Computed values

melt-quenched amorphous germanium-selenium-sulfur (16.5 at.% Ge, 70.1 at.% Se and 13.4 at.% S) | HSE06 (remark: a learned potential made the glass) | calculated gap without tail states 2.47 eV
melt-quenched amorphous Hf19.2Zr15.7O55.3N9.8 | r2SCAN (remark: a learned potential made the glass) | total dielectric constant (electronic + ionic) 22.7
amorphous B53Mg47 oxynitride with 29% N | r2SCAN (remark: a learned potential made the glass) | total dielectric constant (electronic + ionic) 7.12
melt-quenched amorphous Hf-Ba-Ti-Al-O (cation ratio Hf:Ba:Ti:Al = 42:30:20:8) | r2SCAN with HSE06's shift (remark: a learned potential made the glass) | calculated band gap energy by the Tauc method 4.69 eV | refractive index (633 nm) 1.956
melt-quenched amorphous Si27.9Mg6.8B3O53N9.4 | r2SCAN+rVV10 (remark: a learned potential made the glass) | gravimetric density 2.512 g cm⁻³ | modulus of elasticity 96.2 GPa | cation coordination number (mean) 4.03 | bond length averaged over all bonds 1.715 Å | formation energy per atom (E_form) -2.60 eV atom⁻¹
melt-quenched amorphous Zr-Hf-Y-O (cation ratio Zr:Hf:Y = 34:33:33) | r2SCAN (remark: a learned potential made the glass) | total dielectric constant (electronic + ionic) 18.8
amorphous Co49Fe24Zr15Si12 | r2SCAN (remark: a learned potential made the glass) | gravimetric density 7.641 g cm⁻³ | mean coordination number ⟨r⟩ 12.5 | bond length averaged over all bonds 2.641 Å | formation energy per atom (E_form) -0.142 eV atom⁻¹
amorphous In90Mg10 oxide | r2SCAN+rVV10 (remark: a learned potential made the glass) | gravimetric density 6.567 g cm⁻³ | modulus of elasticity 111 GPa | cation coordination number (mean) 5.46 | bond length averaged over all bonds 2.144 Å | formation energy per atom (E_form) -1.87 eV atom⁻¹